Simulation summary

Q: What does PBEsol give for S substituting for Se (site 4 of 10) in Nb3Se5 (space group P1) (1 in 30) (remark: doubtful: the cell isn't fully relaxed)?
A: The energy of substitution is -0.4 eV.

Q: What does PET-OMat-S (machine-learned potential) give for Al_Zn in Mg2ZnO3 (space group P-3m1) (on 1 of 4 sublattice sites)?
A: The energy of substitution is -0.7 eV.

Q: What does r2SCAN+D3(BJ) give for Cu_Al (site 2 of 2) in SrAl4O7 (space group C2/c) (on 1 of 16 sublattice sites)?
A: The energy of substitution is 8.2 eV.

Q: What does r2SCAN give for Hg_Cd in Mg2CdZnS4 (space group I-42m) (on 1 of 5 sublattice sites)?
A: The energy of substitution is 1.2 eV.

Q: What does HSE06 give for Cd_La in La2W3O12 (space group C2/c) (on 1 of 4 sublattice sites)?
A: The energy of substitution is 9.7 eV.

Task: estimate the PBEsol result for In substituting for Zn (3-fold site) in CdZnSiO4 (space group Cm) (1 in 4).
Answer: energy of substitution 1.2 eV

Q: What does PBEsol give for Zr_Cu (next to 8 Cu) in beta1-Cu3Al (on 1 of 24 sublattice sites) (remark: doubtful)?
A: The energy of substitution is 1.0 eV.

Task: estimate the r2SCAN+rVV10 result for Pb_Al in TiNb2Ru4Al (space group R-3m) (on 1 of 4 sublattice sites).
Answer: energy of substitution 3.2 eV

Q: What does PBEsol+D3 give for S substituting for As (next to 4 In) in In7GaP4As4 (space group Pmm2) (1 in 8) (remark: doubtful: it includes the strain energy of another functional's geometry)?
A: The energy of substitution is -0.6 eV.

Q: What does r2SCAN give for I_Br in Fr2LuAgBr6 (space group I4/mmm) (on 1 of 18 sublattice sites)?
A: The energy of substitution is 0.7 eV.

Task: estimate the r2SCAN result for W_Sc (site 2 of 2) in Sc4ZnC2Bi (space group P-6m2) (on 1 of 16 sublattice sites).
Answer: energy of substitution 0.6 eV

Task: estimate the BLYP result for Mn substituting for Nb in tetragonal YNbO4 (space group I41/a) (1 in 10) (remark: doubtful: it includes the strain energy of another functional's geometry).
Answer: energy of substitution 4.8 eV

Q: What does MACE-MPA-0 (machine-learned potential) give for Co_Cu in auricupride (AuCu3) (on 1 of 24 sublattice sites)?
A: The energy of substitution is 0.8 eV.

Task: estimate the r2SCAN result for Pb substituting for Al in KAg2AlF6 (space group R-3) (1 in 4) (remark: doubtful).
Answer: energy of substitution 7.5 eV

Q: What does SevenNet-l3i5 (machine-learned potential) give for N substituting for S in 1T-NbS2 (space group P-3m1) (1 in 18) (remark: doubtful: it includes the strain energy of another functional's geometry)?
A: The energy of substitution is 1.0 eV.

Q: What does r2SCAN-L give for P_O in MoO2 (space group Fm-3m) (on 1 of 32 sublattice sites) (remark: doubtful: it includes the strain energy of another functional's geometry)?
A: The energy of substitution is 6.8 eV.

Task: estimate the r2SCAN+SOC result for Nb substituting for W (site 1 of 3) in W3Rh5 (space group Amm2) (1 in 12) (remark: doubtful: it includes the strain energy of another functional's geometry).
Answer: energy of substitution -0.9 eV

Q: What does HSE06 give for B substituting for C in Sc2RuAgC (space group P4/mmm) (1 in 6)?
A: The energy of substitution is 0.9 eV.

Q: What does HSE06 give for Zn_Ni in ScNi2Al (space group Fm-3m) (on 1 of 16 sublattice sites)?
A: The energy of substitution is 0.6 eV.

Q: What does r2SCAN+D3(BJ)+SOC give for Mo_Ti in TiS2 (space group I41/amd) (on 1 of 8 sublattice sites) (remark: doubtful)?
A: The energy of substitution is 2.8 eV.

Task: estimate the optB88-vdW result for Sb_Se (next to 1 Cd and 3 Hg) in Cd2HgSSe2 (space group P3m1) (on 1 of 8 sublattice sites) (remark: doubtful: it includes the strain energy of another functional's geometry).
Answer: energy of substitution 1.3 eV

Q: What does r2SCAN give for Ge_Al in Nb6PtAl (space group Pm-3) (on 1 of 4 sublattice sites)?
A: The energy of substitution is -0.1 eV.

Q: What does r2SCAN give for Nb_Zr in Zr2MoFe3 (space group R-3m) (on 1 of 12 sublattice sites)?
A: The energy of substitution is 0.5 eV.

Task: estimate the PBEsol result for Ag_Au (next to 2 Au, 2 In and 3 Sn) in Au4InSn2 (space group Pbam) (on 1 of 16 sublattice sites).
Answer: energy of substitution 0.4 eV